## Cu2CdSiSeTe3 (space group Cm)
PET-MAD-S 1.6 (machine-learned potential) results
volume: 26.6 Å³ per atom

## InGa₂PSb₂ (space group Cm)
DFT-LDA results
volume: 26.6 Å³ per atom

## PtPdAgGa (space group P4mm)
DFT-LDA results
volume: 14.6 Å³ per atom

## Mg2ScPd2 (space group C2/m), +1.6% uniaxial strain along [001]
MS-B86bl results
volume: 17.9 Å³ per atom

## SrLaPt2P2 (space group P-3m1)
PET-OMAD-S (machine-learned potential) results
volume: 21.1 Å³ per atom

## ZrTaV₂Ge₂ (space group P4mm)
PET-OMAD-S (machine-learned potential) results
volume: 15.6 Å³ per atom

## AcAg₂BS₄ (space group I222)
PET-OMat-S (machine-learned potential) results
volume: 20.3 Å³ per atom

## Zn₂In₃AlO₈ (space group R-3m)
DFT (r2SCAN) results
volume: 11.9 Å³ per atom

## LiCdAs (space group R-3m)
BEEF-vdW results
volume: 23.4 Å³ per atom

## TlInS (space group Cmcm)
DFT (r2SCAN) results
volume: 28.5 Å³ per atom

## TiP-type MoC, at 4 GPa
DFT (PBEsol) results
volume: 10.1 Å³ per atom

## MgIn₂Se₄ (space group Fd-3m)
hybrid DFT (HSE06) results
volume: 25.9 Å³ per atom